Simulation summary

- a-GaZnO (Ga:Zn = 1:2), Zn atom (neighbours O at 1.94, 2.00, 2.05, 2.19 and 2.25 Å; nearest metal Ga at 2.75 Å; 4.49 Å from the defect) at an O vacancy (charge +1; the missing O was bonded to 2 Ga and 1 Zn; nearest metals Zn at 1.4 Å, Ga at 2.1 Å, Ga at 2.5 Å, Ga at 2.7 Å and Ga at 3.3 Å): HSE06 on r2SCAN geometries (remark: not checked against measurements; a learned potential made the glass; the isotropic part lacks core polarization; this form is never the stable one in HSE06) ⁶⁷Zn Fermi contact coupling constant 10.2 MHz, principal ⁶⁷Zn HFCC (smallest in magnitude) 9.5 MHz, ⁶⁷Zn hyperfine coupling A_yy (intermediate-magnitude principal value) 9.8 MHz, principal ⁶⁷Zn hyperfine coupling constant of largest magnitude 11.2 MHz
- amorphous In-Ga-Zn oxide (In:Ga:Zn = 1:1:4), Zn atom (neighbours O at 1.94, 1.95 and 2.04 Å; H at 1.71 Å; nearest metal Ga at 2.76 Å; 1.71 Å from the defect) at an O vacancy holding one H (charge 0; as H on metal; the missing O was bonded to 1 In and 2 Zn; nearest metals Zn at 1.8 Å, Zn at 1.9 Å, In at 2.5 Å, Zn at 2.8 Å and In at 3.0 Å): LAK on r2SCAN geometries (remark: not checked against measurements; a learned potential made the glass; the isotropic part lacks core polarization; this form is never the stable one in HSE06) ⁶⁷Zn Fermi contact coupling constant 13.9 MHz, principal ⁶⁷Zn HFCC (smallest in magnitude) 11.5 MHz, ⁶⁷Zn hyperfine coupling A_yy (intermediate-magnitude principal value) 13.3 MHz, principal ⁶⁷Zn hyperfine coupling constant of largest magnitude 16.9 MHz
- a-InZnO (In:Zn = 1:5), Zn atom (neighbours O at 1.93, 1.95 and 2.02 Å; H at 1.75 Å; nearest metal Zn at 2.67 Å; 1.75 Å from the defect) at an O vacancy with one H 3.3 Å away (charge 0; as H on metal; the missing O was bonded to 4 Zn; the metals nearest to the vacant site are In at 1.8 Å, Zn at 2.0 Å, Zn at 2.1 Å, In at 2.5 Å and Zn at 3.4 Å): HSE06 on r2SCAN geometries (remark: not checked against measurements; a learned potential made the glass; it may ionize in a larger cell; the isotropic part lacks core polarization; this form is never the stable one in HSE06) ⁶⁷Zn Fermi contact coupling constant -10.5 MHz, principal ⁶⁷Zn HFCC (smallest in magnitude) -7.9 MHz, ⁶⁷Zn hyperfine coupling A_yy (intermediate-magnitude principal value) -11.2 MHz, principal ⁶⁷Zn hyperfine coupling constant of largest magnitude -12.4 MHz
- a-GaZnO (Ga:Zn = 1:5), Zn atom (neighbours O at 1.95 and 2.00 Å; H at 1.64 Å; nearest metal Ga at 3.08 Å; 1.64 Å from the defect) at an O vacancy holding one H (charge 0; as H on metal; the missing O was bonded to 4 Zn; nearest metals Zn at 1.9 Å, Zn at 2.0 Å, Zn at 2.1 Å, Zn at 2.4 Å and Zn at 3.6 Å): HSE06 on r2SCAN geometries (remark: not checked against measurements; a learned potential made the glass; the isotropic part lacks core polarization; this form is never the stable one in HSE06) ⁶⁷Zn Fermi contact coupling constant -12.5 MHz, principal ⁶⁷Zn HFCC (smallest in magnitude) -9.0 MHz, ⁶⁷Zn hyperfine coupling A_yy (intermediate-magnitude principal value) -13.5 MHz, principal ⁶⁷Zn hyperfine coupling constant of largest magnitude -14.9 MHz
- amorphous multicomponent oxide with In, Ga and Zn cations in a mole ratio of 1:3:6, Zn atom (neighbours O at 1.88, 1.93 and 1.98 Å; nearest metal Ga at 2.66 Å; 4.66 Å from the defect) with the most spin in its sphere at an O vacancy holding one H (charge 0; as H on metal; the missing O was bonded to 2 Ga and 1 Zn; nearest metals Ga at 1.7 Å, Zn at 2.0 Å, Ga at 2.3 Å, Zn at 3.2 Å and Ga at 3.3 Å): HSE06 on r2SCAN geometries (remark: not checked against measurements; a learned potential made the glass; the isotropic part lacks core polarization; this form is never the stable one in HSE06) ⁶⁷Zn Fermi contact coupling constant 314 MHz, principal ⁶⁷Zn HFCC (smallest in magnitude) 300 MHz, ⁶⁷Zn hyperfine coupling A_yy (intermediate-magnitude principal value) 301 MHz, principal ⁶⁷Zn hyperfine coupling constant of largest magnitude 341 MHz
- amorphous In-Ga-Zn oxide (In:Ga:Zn = 1:4:1), Zn atom (neighbours O at 1.94, 2.02, 2.03 and 2.04 Å; nearest metal In at 3.03 Å; 2.08 Å from the defect) at an O vacancy holding one H (charge 0; as H on metal; the missing O was bonded to 2 Ga and 1 Zn; nearest metals Ga at 1.8 Å, Ga at 1.9 Å, Zn at 2.1 Å, Zn at 3.5 Å and In at 3.7 Å): LAK on r2SCAN geometries (remark: not checked against measurements; a learned potential made the glass; it may ionize in a larger cell; the isotropic part lacks core polarization; this form is never the stable one in HSE06) ⁶⁷Zn Fermi contact coupling constant 24.4 MHz, principal ⁶⁷Zn HFCC (smallest in magnitude) 20.7 MHz, ⁶⁷Zn hyperfine coupling A_yy (intermediate-magnitude principal value) 21.8 MHz, principal ⁶⁷Zn hyperfine coupling constant of largest magnitude 30.8 MHz
- amorphous multicomponent oxide with In, Ga and Zn cations in a mole ratio of 1:1:2, Zn atom (neighbours O at 1.91, 1.92 and 1.99 Å; nearest metal Zn at 2.74 Å; 2.15 Å from the defect) with the most spin in its sphere at an O vacancy with one H 4.3 Å away (charge 0; as H on metal; the missing O was bonded to 2 In and 2 Zn; the metals nearest to the vacant site are Zn at 1.9 Å, In at 2.1 Å, Zn at 2.2 Å, Zn at 2.6 Å and Zn at 3.2 Å): LAK on r2SCAN geometries (remark: not checked against measurements; a learned potential made the glass; it may ionize in a larger cell; the isotropic part lacks core polarization; this form is never the stable one in HSE06) ⁶⁷Zn Fermi contact coupling constant 183 MHz, principal ⁶⁷Zn HFCC (smallest in magnitude) 174 MHz, ⁶⁷Zn hyperfine coupling A_yy (intermediate-magnitude principal value) 176 MHz, principal ⁶⁷Zn hyperfine coupling constant of largest magnitude 199 MHz
- a-GaZnO (Ga:Zn = 1:1), Zn atom (neighbours O at 1.94, 2.02, 2.18 and 2.22 Å; nearest metal Zn at 2.78 Å; 3.61 Å from the defect) at an O vacancy holding one H (charge 0; as H on metal; the missing O was bonded to 1 Ga and 3 Zn; nearest metals Zn at 1.7 Å, Zn at 2.0 Å, Ga at 2.2 Å, Zn at 2.7 Å and Zn at 3.0 Å): DFT-r2SCAN (remark: not checked against measurements; a learned potential made the glass; it may ionize in a larger cell; the isotropic part lacks core polarization; this form is never the stable one in HSE06) ⁶⁷Zn Fermi contact coupling constant 304 MHz, principal ⁶⁷Zn HFCC (smallest in magnitude) 294 MHz, ⁶⁷Zn hyperfine coupling A_yy (intermediate-magnitude principal value) 298 MHz, principal ⁶⁷Zn hyperfine coupling constant of largest magnitude 318 MHz